Computed values

reaction cyclo[CH2CH2CH2CH2CH2CH2]* → cyclo[CH2CH2CH2CH2CH2CH]* + H* on Si-terminated TiSi(210) (axes b < c < a)
functional: harmonic transition-state theory on r2SCAN+rVV10//rev-vdW-DF2
remark: the same calculation in rev-vdW-DF2 missed its lab check on barriers
log10(k_1/s⁻¹), forward step, T = 200 °C: 1.3
log10(k_1/s⁻¹), forward step, T = 300 °C: 3.2
log10(k_1/s⁻¹), forward step, T = 400 °C: 4.6
log10 of the reverse rate coefficient in s⁻¹ per surface site at 300 °C, for unit coverages of the reacting species: 7.0
log10 of the reactive sticking probability at 300 °C: -7.2

amorphous InGaZnO4, O atom (bonded to 2 In and 1 Ga; 2.10 Å from the defect) at interstitial H (charge -1; as a hydroxyl; nearest metals Ga at 2.7 Å, In at 2.8 Å, In at 2.8 Å, Zn at 2.9 Å and In at 2.9 Å)
functional: r2SCAN meta-GGA
remark: not checked against measurements; a learned potential made the glass; it may ionize in a larger cell; metals trap two of the electrons, and in HSE06 such forms are almost never as stable as charge +1; without the cell's charged background, about 0.2 eV higher per unit of positive charge; with the core hole its sign may differ
initial-state O 1s binding energy relative to the average for oxygen in the defect-free film: -0.44 eV
ΔE_B(O 1s, initial state) with respect to the same site in the defect-free cell: -0.28 eV

elementary step CCHCH₂CHCCH₂CH₂CO* + O* → CCHCH₂CHCCHCH₂CO* + OH* on Ir(111)
functional: rev-vdW-DF2
C-H bond length in the transition state (breaking bond): 1.34 Å
forming H-O bond distance at the TS: 1.43 Å
absolute value of the transition-state imaginary frequency, frozen slab: 1294 1/cm
net Bader charge of the adsorbate at the transition state: -1.39 e
change in forward activation energy on including zero-point energy: -0.16 eV

oxygen atom occupying an interstitial hole at the (011) twin grain boundary in MnP-type NiSi, one impurity atom per 0.66 nm²
functional: RPBE
remark: not checked against measurements
change in ideal work of separation per segregant atom, Rice-Wang thermodynamic model, segregant at its most favourable site on either fracture surface (negative if embrittling): -2.63 eV

Gd-doped rocksalt Al₀.₇₅Sc₀.₂₅N with 12.5% of the cation sites substituted, no applied stress, one SQS realization with cell contents Al₃₀Sc₁₂Gd₆N₄₈
functional: DFT-LDA
remark: not checked against measurements
a lattice parameter: 4.290 Å

shorted PbTiO₃-based FeCAP (P4mm phase, (001) orientation) with Pt(001) electrodes, 17 cation planes thick, ending in TiO2, fcc Pt strained to fit the film, abrupt single-domain model, with Nb in place of all the outermost cations at its top interface
functional: LDA on r2SCAN+rVV10 geometries
remark: not checked against measurements; a band edge may be pinned at the Fermi level
difference in electron barrier height averaged over both contacts (upward minus downward polarisation): 0.29 eV

amorphous oxide with a metal composition of In:Ga:Zn = 2:1:1, In atom (bonded to 4 O and 1 H; to 5 O without the defect; 2.41 Å from the defect) at an O vacancy holding one H (charge +1; as H on metal; the missing O was bonded to 3 In and 1 Zn; nearest metals Zn at 1.9 Å, In at 2.1 Å, In at 2.5 Å, In at 2.6 Å and Zn at 3.5 Å)
functional: LAK on r2SCAN geometries
remark: such values missed their lab check, which had only other elements; a learned potential made the glass
¹¹⁵In quadrupolar coupling constant C_Q: 290 MHz

unpassivated Ge(111)-2×2 surface with germanium adatoms, reaction Si2H6(g) → SiH3* + SiH3* (dissociative adsorption; SiH3 goes to the Ge adatom and SiH3 to the Ge rest atom) at an adatom and the nearest rest atom (bare Ge and bare Ge), A = 1.66 nm² per surface cell
functional: rev-vdW-DF2//r2SCAN+rVV10
remark: not checked against measurements
ΔE_ads before reaction (negative if bound): -0.35 eV
energy change on going from the separated reactants to the product: -0.97 eV

an O vacancy with added N near the interface of amorphous HfO2 on amorphous In2O3, 1.3 Å into the amorphous In2O3 from interface 1
functional: HISS
remark: one site in one model; shallow levels aren't counted; includes a wider rearrangement of the stack
stable charge state at the VBM of amorphous In₂O₃: 4 e
stable charge q with the Fermi energy at the amorphous In₂O₃ conduction-band edge: 3 e

H-Si(100) surface (2×1, 1 H on each dimer atom), etch step (*Si)2(*SiH)Si(OH) + HF(g) → (*Si)(*SiH)SiF(OH) + *SiH (HF breaking the Si-Si back bond), simulation cell of 1.18 nm²
functional: transition-state theory on RPBE//r2SCAN+rVV10
remark: r2SCAN+rVV10 missed its lab check on barriers; a lower path may exist
log10 of the elementary-step rate per free surface site in s⁻¹ from the gas at p = 1 Torr and T = 25 °C: -23.1
log10 of the elementary-step rate per free surface site in s⁻¹ from the gas at p = 1 Torr and T = 250 °C: -12.1
log10 of the elementary-step rate per free surface site in s⁻¹ from the gas at p = 1 Torr and T = 600 °C: -6.2
common logarithm of the rate coefficient in s⁻¹ for crossing the barrier from the adsorbed state at 25 °C: -15.7

zinc-blende InP (F-43m), Nb on In's site, charge +2, no free-carrier scattering, 1e20 defects/cm³
functional: r2SCAN + T-matrix and Boltzmann transport
remark: this method missed its lab check on dopants that give free carriers
average phonon-defect scattering rate at 0.5 THz due to the mass difference only: 0.0019 ns⁻¹
average phonon-defect scattering rate at 1 THz due to the mass difference only: 0.041 ns⁻¹
average phonon-defect scattering rate at 1.5 THz due to the mass difference only: 0.42 ns⁻¹
average phonon-defect scattering rate at 2 THz due to the mass difference only: 3.4 ns⁻¹
average phonon-defect scattering rate at 3 THz due to the mass difference only: 8.5 ns⁻¹

niobium carbide (NbC) (Fm3̄m), vacancy-mediated Co diffusion, replacing niobium, with a niobium-site vacancy as its partner
functional: RPBE on r2SCAN geometries
remark: the same calculation in r2SCAN missed its lab check; the ideal crystal is unstable in this method; a lower path may be missing
E_a for diffusion at constant c_v: 3.56 eV

subsurface interstitial N under the Ru(0001) surface, the most weakly bound atom of an adsorbed layer of 10.5 N atoms/nm² (6 per cell), with the others left on the surface, most stable site 2.15 to 4.3 Å deep
functional: rev-vdW-DF2
remark: this method missed its lab check on pure metals; reference state: metastable, as a structure with two adatoms bonded lies lower
energy relative to the N adatom: 1.01 eV

second TS in the aqueous Ge-O bond-breaking reaction between HF and the GeCl₃-OGeH₃ cluster model of GeO₂, 3 further explicit waters, etchant at 1 mol/L, associative path; at this point: Ge-O forms and H transfer
functional: ωB97M-V/SMD//B3LYP-D4
Ge(central)–O(leaving) Wiberg index: 0.67
q_IAO(central Ge): 1.31 e
IAO atomic charge on the departing O atom: -0.87 e
Wiberg bond index of the forming Ge–O bond: 0.06

a parallel bilayer of BN sliding from Ab Bc to Ab Ca stacking, under a vertical pressure of 1 GPa, sites lettered from the bottom, anions in capitals
functional: optB86b-vdW
remark: not checked against measurements; sensitive to the choice of valence shells
barrier height along the sliding path: 5.70 meV per unit cell
interlayer sliding barrier per unit area: 1.045 meV/Å^2
ideal interlayer shear strength: 358 MPa

wurtzite GaN (P63mc), Fe on Ga's site next to a vacancy of Ga, charge -2, spin 3, about C1 symmetry, nucleus: Ga with 4 N at 1.93 to 1.95 Å, 3.21 Å from the atom with the most spin
functional: PBEsol on HSE06 geometries
remark: not a gapped ground state in this method; the isotropic part lacks core polarization
isotropic hf interaction constant a of ⁶⁹Ga: 9.59 MHz
dipolar hyperfine coupling T(⁶⁹Ga) (A∥ = A_iso + 2T): 0.75 MHz